According to DFT-PBEsol, Co2Pd2SbAs (space group No. 99) has a heat of formation of -0.30 eV per atom.